{"formula": "A15-type V3Ge", "xc": "DFT (LDA)", "electronic density of states near the Fermi level (within about 0.2 eV) [states/eV per atom]": 1.488}
{"formula": "NbSiC2", "sg": "No. 156", "case": "-1% uniaxial strain along [11-20]", "xc": "DFT (PBEsol)", "unit-cell edge length a [angstrom]": 3.202, "unit-cell edge length c [angstrom]": 21.79, "calculated density [g cm⁻³]": 5.011, "nearest-neighbor distance averaged over all atoms [angstrom]": 1.961, "minimum first-shell distance around C [angstrom]": 1.892, "distance from C to its farthest first-shell neighbor [angstrom]": 2.163}